Computed values

a-SiO2 surface, OH coverage 4.1 nm⁻², reaction O-H* + O-Fe(iPr-amd)* → (O)2Fe* + HiPr-amd (later ligand exchange; following O-H* + Fe(iPr-amd)2 → O-Fe(iPr-amd)* + HiPr-amd; the grafted Fe is bonded to one O of the surface; iPr-amd = N,N'-diisopropylacetamidinato), 1.45 nm² cell; ωB97M-V//r²SCAN+rVV10 (remark: not checked against measurements; one patch of a glass that a learned potential made); energy of reaction to the separated products, best of the sites examined 1.16 eV
B_Si at a Si dangling-bond site backed by three Si atoms near the Si(001)/Al2O3 interface, 0.9 Å into the Si from interface 1, the upper (001) face of Si against Al2O3; r2SCAN (remark: one site in one model; not checked against measurements); passivation reaction energy (negative if exothermic) exchanging atoms with α-rhombohedral B and Si (Fermi level at mid-gap of Si) 0.31 eV
rutile GeO2 [P42/mnm], Ir on Ge's site, charge 0, spin 1/2, about D2h symmetry, nucleus: O with 2 Ge at 1.88 Å and 1 Ir at 1.94 Å, 1.94 Å from the atom with the most spin, mean of 2 alike; r²SCAN on HSE06 geometries; ¹⁷O nuclear quadrupole coupling e²Qq/h 6.66 MHz; ∫(ρ↑ − ρ↓) dV over the atom's Voronoi cell 0.093 electrons
Y-doped polar orthorhombic Hf0.5Zr0.5O2 (Pca2₁) with Y on 12.5% of cation sites and charge-compensating vacancies on 3.12% of O sites, (001) film at +2% biaxial strain, one quasi-random Hf14Zr14Y4O62 cell, uniform polarization reversal with the polar and spacer layers swapping roles; HSE06 on r²SCAN+rVV10 geometries; theoretical band gap (at the transition state) 5.44 eV
tetragonal barium metatitanate, erbium on the titanium site; DD-RSH-CAM (remark: the perfect host is probably unstable at 0 K; this charge state isn't settled); shortest Er–O separation, defect charge +1 2.14 Å; erbium displacement from the lattice site in the +1 charge state 0.07 Å; shortest Er–O separation, defect charge 0 2.18 Å; erbium displacement from the lattice site in the 0 charge state 0.09 Å; shortest Er–O separation, defect charge -1 2.18 Å; erbium displacement from the lattice site in the -1 charge state 0.09 Å
layered hexagonal (held flat) AlN with Mg on 6.25% of the cation sites and Mo on 2.08% of the cation sites, stress-free, one quasi-random Al44Mg3MoN48 cell; r²SCAN+rVV10 (remark: not checked against measurements); a 3.309 Å; c-axis lattice parameter 4.160 Å
Zn occupying the Cu site at the (211) twin boundary in θ-CuAl2, 1.36 solute atoms per nm²; r2SCAN (remark: may include another fault beside the boundary); minimum Zn-Cu internuclear distance 2.37 Å; minimum Zn-Al internuclear distance 2.61 Å; Bader charge on the zinc solute -0.75 e; grain boundary expansion relative to the clean boundary, measured along the boundary normal 0.02 Å
MgZnSe2 [P-4m2], hafnium on the magnesium site, an ordered alloy, with the pure elements as reservoirs; HSE06 (remark: a hybrid suits this metal reservoir poorly; not checked against measurements); formation energy for E_F in the middle of the band gap 0.99 eV; energetically most favorable charge state, Fermi level halfway between VBM and CBM 2 e; formation energy E_f of the defect with charge +2 for a Fermi level at the top of the valence band -1.95 eV; formation energy E_f of the defect with charge +1 for a Fermi level at the top of the valence band -0.01 eV; formation energy E_f of the defect with charge 0 for a Fermi level at the top of the valence band 2.83 eV